Calculated properties

Q: What does ωB97X-D3(BJ) give for gaseous Fe(C4H6)(CO)2⁺ (doublet, cation of: (butadiene)dicarbonyliron) (remark: a ground state's spin is unsure)?
A: The Hirshfeld charge of the iron atom is 0.18 e, the Hirshfeld charge on the butadiene ligand is 0.53 e, the q_Hirshfeld per CO ligand is 0.15 e, the Hirshfeld spin population on the Fe atom is 1.09, the Hirshfeld spin population on the butadiene ligand is -0.03 and the Hirshfeld spin population per carbonyl ligand is -0.03.

Task: estimate the ωB97X-D3(BJ) result for gaseous Fe(NO)⁻ (triplet, anion of: nitrosyliron).
Answer: Hirshfeld charge of the iron atom -0.56 e, Hirshfeld charge on the nitrosyl ligand -0.44 e, Hirshfeld spin population on the Fe atom 3.54 and Hirshfeld spin population on the nitrosyl ligand -1.54

Task: estimate the ωB97X-D3(BJ) result for gaseous FeCp2⁻ (quartet, anion of: bis(cyclopentadienyl)iron) (remark: the ion is at best metastable).
Answer: Hirshfeld charge of the iron atom 0.11 e, Hirshfeld (stockholder) charge per cyclopentadienyl fragment -0.56 e, Hirshfeld spin population on the Fe atom 2.77 and Hirshfeld spin population on each cyclopentadienyl ligand 0.11

Q: What does ωB97X-D3(BJ) give for gaseous FeI(CO)4⁻ (singlet, anion of: tetracarbonyliodoiron)?
A: The Hirshfeld charge of the iron atom is -0.15 e, the Hirshfeld charge of the iodine atom is -0.33 e, the minimum Hirshfeld charge on a single CO ligand is -0.14 e and the highest q_Hirshfeld among the carbonyl ligands is -0.10 e.

Q: What does ωB97X-D3(BJ) give for gaseous FeCpH(CO)⁻ (doublet, anion of: carbonyl(cyclopentadienyl)hydridoiron)?
A: The Hirshfeld charge of the iron atom is -0.10 e, the Hirshfeld fragment charge of Cp is -0.40 e, the Hirshfeld partial charge on the terminal hydrogen bound to the central iron is -0.16 e, the sum of Hirshfeld atomic charges over the CO ligand is -0.33 e, the Hirshfeld spin population on the Fe atom is 1.13 and the Hirshfeld ρ_spin(Cp) is 0.02.